Computed values

Formula	Case	Theory	Remark	Result
SrTiO₃ perovskite with 1 Zn on Ti sites and 1 oxygen vacancy per 4 f.u.	lowest-energy config. found, stress = 0, SG Cm	r²SCAN+rVV10	not checked against measurements; its symmetry isn't settled	normalized projection of the VBM onto O atoms 0.97; CBM Ti fraction 0.95
Ruddlesden-Popper Sr3Zr2O7	stress-free, space group Cmc21	r²SCAN+rVV10	not checked against measurements	normalized projection of the VBM onto O atoms 0.95; CBM Zr fraction 0.86; CBM Sr fraction 0.09; CBM O fraction 0.05
periodic (110) heterostructure of alternating SrTiO₃ and BaTiO₃ perovskite layers	1/3 cation-layer stacking, stress-free, Pm symmetry	r²SCAN+rVV10	not checked against measurements	normalized projection of the VBM onto O atoms 0.99; CBM Ti fraction 0.91; CBM O fraction 0.07
a (111) superlattice of perovskite SrTiO3 and SrSnO3	3 and 1 cation planes in turn, stress-free, space group C2/m	r²SCAN+rVV10	not checked against measurements	normalized projection of the VBM onto O atoms 0.98; CBM Ti fraction 0.90; CBM O fraction 0.06
CaTiO₃ perovskite (2 La_Ca + 1 Ca vacancy per 8 f.u.)	most stable configuration found, fully relaxed cell, orthorhombic Pmm2	r²SCAN+rVV10	not checked against measurements	normalized projection of the VBM onto O atoms 0.95; CBM Ti fraction 0.93
SrTiO₃ (perovskite, 8 f.u. cell, 6 Ba in place of Sr)	one SQS realization, zero-stress geometry, s.g. Cm	r²SCAN+rVV10	not checked against measurements	normalized projection of the VBM onto O atoms 0.99; CBM Ti fraction 0.90; CBM O fraction 0.08
coherent rutile TiO₂/SiO₂ multilayer with periodic (110) stacking	1 and 3 cation planes in turn, stress-free, space group Pmm2	r²SCAN+rVV10	not checked against measurements	normalized projection of the VBM onto O atoms 1; CBM Ti fraction 0.85; CBM O fraction 0.14
perovskite SrTiO₃:Al,Nb (1 Al_Ti + 1 Nb_Ti per 8 f.u.)	lowest-energy configuration found, zero stress, space group Pm	r²SCAN+rVV10	not checked against measurements	normalized projection of the VBM onto O atoms 0.97; CBM Ti fraction 0.78; CBM Nb fraction 0.15; CBM O fraction 0.05
perovskite SrHfO3	(110) film at -2% biaxial strain, space group Pnma	r²SCAN+rVV10	not checked against measurements	normalized projection of the VBM onto O atoms 0.93; normalized projection of the VBM onto Hf atoms 0.06; CBM Hf fraction 0.82; CBM Sr fraction 0.13; CBM O fraction 0.05
oxygen-deficient La-doped rutile TiO₂ (2 Ti-site La and 1 O vacancy in 12 f.u.)	most favorable arrangement found, P1 symmetry, no external stress	r²SCAN+rVV10	not checked against measurements; the rutile cell is probably only metastable; the rutile cell is partly reconstructed; the rutile cell can't hold a distortion that may lower it	normalized projection of the VBM onto O atoms 0.97; CBM Ti fraction 0.94; CBM O fraction 0.06
SrTiO₃ perovskite with 2 In on Ti sites and 1 oxygen vacancy per 4 f.u.	lowest-energy config. found, stress = 0, SG Cm	r²SCAN+rVV10	not checked against measurements	normalized projection of the VBM onto O atoms 0.97; CBM In fraction 0.43; CBM O fraction 0.37; CBM Ti fraction 0.11; CBM Sr fraction 0.09
perovskite-type SrTiO₃	-0.5% biaxially strained (110) film, Cm structure	r²SCAN+rVV10	not checked against measurements; its symmetry isn't settled	normalized projection of the VBM onto O atoms 0.98; CBM Ti fraction 0.94
anatase TiO₂ co-doped with 1 Mg and 2 Sb on Ti sites per 8 formula units	most favorable arrangement found, P2 symmetry, no external stress	r²SCAN+rVV10	not checked against measurements	normalized projection of the VBM onto O atoms 0.98; CBM Ti fraction 0.98
anatase-type TiO₂ containing 1 interstitial H and 1 Ti-site Lu for every 8 formula units	lowest-energy config. found, stress = 0, SG Cm	r²SCAN+rVV10	not checked against measurements; 4f levels left out	normalized projection of the VBM onto O atoms 0.97; CBM Ti fraction 0.97
CaTiO₃ (perovskite, 8 f.u. cell, 5 Zr in place of Ti)	single SQS, zero stress, space group P1	r²SCAN+rVV10	not checked against measurements	normalized projection of the VBM onto O atoms 0.96; CBM Ti fraction 0.83; CBM O fraction 0.08; CBM Zr fraction 0.07
perovskite CaZrO3	(110) film at +2% biaxial strain, space group Pnma	r²SCAN+rVV10	not checked against measurements	normalized projection of the VBM onto O atoms 0.96; CBM Zr fraction 0.86; CBM O fraction 0.08; CBM Ca fraction 0.05
anatase TiO2 with 2 Ga for Ti and 1 W for Ti in 16 formula units	lowest arrangement found, stress-free, space group P-4m2	r²SCAN+rVV10	not checked against measurements	normalized projection of the VBM onto O atoms 0.97; CBM Ti fraction 0.98
Be-substituted rocksalt MgO (2 Be_Mg per 16-f.u. cell)	1 SQS cell, sp. gr. P1, (001) epi film fully strained on TiN	r²SCAN+rVV10	not checked against measurements	normalized projection of the VBM onto O atoms 0.97; CBM O fraction 0.50; CBM Mg fraction 0.40; CBM Be fraction 0.10
rutile TiO₂ with 2 Ti replaced by Ta and 2 O by N in a supercell of 8 formula units	most favorable arrangement found, P1 symmetry, no external stress	r²SCAN+rVV10	not checked against measurements	normalized projection of the VBM onto O atoms 0.61; normalized projection of the VBM onto N atoms 0.28; normalized projection of the VBM onto Ti atoms 0.10; CBM Ti fraction 0.87; CBM Ta fraction 0.09
coherent rutile TiO₂/GeO₂ multilayer with periodic (101) stacking	(m, n) = (2, 1) cation layers, stress σ = 0, space group P21/c	r²SCAN+rVV10	not checked against measurements	normalized projection of the VBM onto O atoms 0.99; CBM Ti fraction 0.84; CBM O fraction 0.11; CBM Ge fraction 0.05
rock-salt MgO with 8 Be for Mg in 16 formula units	lowest arrangement found, stress-free, space group P1	r²SCAN+rVV10	not checked against measurements; the rock-salt cell is probably only metastable; the rock-salt cell is far from its ideal form	normalized projection of the VBM onto O atoms 0.95; CBM O fraction 0.56; CBM Mg fraction 0.28; CBM Be fraction 0.17
oxygen-deficient Mg-doped rutile TiO₂ (1 Ti-site Mg and 1 O vacancy in 8 f.u.)	most stable candidate in the search, (110) layer of P1 symmetry locked in plane to the MoO₂ lattice	r²SCAN+rVV10	not checked against measurements; for one orientation of the dopants	normalized projection of the VBM onto O atoms 0.94; normalized projection of the VBM onto Ti atoms 0.06; CBM Ti fraction 0.91; CBM O fraction 0.09
rutile TiO₂ with 1 Ti replaced by Si in a supercell of 8 formula units	sp. gr. C2/m, zero applied stress	r²SCAN+rVV10	not checked against measurements	normalized projection of the VBM onto O atoms 0.98; CBM Ti fraction 0.92; CBM O fraction 0.07
anatase cell of 16 TiO₂ units with 4 of its Ti sites occupied by Ta and 1 left vacant	most stable configuration found, cell and ions fully relaxed, P4̄m2 symmetry	r²SCAN+rVV10	not checked against measurements	normalized projection of the VBM onto O atoms 0.98; CBM Ti fraction 0.86; CBM Ta fraction 0.11
a (001) superlattice of rutile TiO2 and HfO2	5 and 1 cation planes in turn, stress-free, space group C2/m	r²SCAN+rVV10	not checked against measurements; the rutile cell can't hold a distortion that may lower it	normalized projection of the VBM onto O atoms 0.98; CBM Ti fraction 0.94
anatase TiO₂ co-doped with 1 N and 1 F on O sites per 8 formula units	lowest arrangement found, stress-free, space group Cmm2	r²SCAN+rVV10	not checked against measurements	normalized projection of the VBM onto O atoms 0.50; normalized projection of the VBM onto N atoms 0.40; normalized projection of the VBM onto Ti atoms 0.10; CBM Ti fraction 0.98
perovskite KNbO3	(001) film at -1% biaxial strain, space group Cm	r²SCAN+rVV10	not checked against measurements; functionals give different space groups	normalized projection of the VBM onto O atoms 1; CBM Nb fraction 0.90; CBM O fraction 0.09
rutile TiO2 with 2 Sc for Ti and 1 O vacancy in 8 formula units	lowest arrangement found, (101) film clamped to the lattice of MoO2, space group P1	r²SCAN+rVV10	not checked against measurements	normalized projection of the VBM onto O atoms 0.98; CBM Ti fraction 0.89; CBM O fraction 0.09
Ruddlesden-Popper Sr3Ti2O7	(001) film clamped to the lattice of SrVO3, space group Ccce	r²SCAN+rVV10	not checked against measurements	normalized projection of the VBM onto O atoms 0.98; CBM Ti fraction 0.94
anatase TiO₂ co-doped with 1 Be on Ti and 2 F on O sites per 16 formula units	most favorable arrangement found, P1 symmetry, no external stress	r²SCAN+rVV10	not checked against measurements	normalized projection of the VBM onto O atoms 0.96; CBM Ti fraction 0.97
perovskite CaTiO3 with 1 Mg for Ca in 8 formula units	stress-free, space group Pm	r²SCAN+rVV10	not checked against measurements	normalized projection of the VBM onto O atoms 0.96; CBM Ti fraction 0.94; CBM O fraction 0.05
perovskite-type LaLuO₃	pseudomorphic (001) layer, equibiaxial strain +1%, crystal symmetry P21/m	r²SCAN+rVV10	not checked against measurements; 4f levels left out	normalized projection of the VBM onto O atoms 0.88; normalized projection of the VBM onto Lu atoms 0.07; normalized projection of the VBM onto La atoms 0.05; CBM La fraction 0.72; CBM Lu fraction 0.26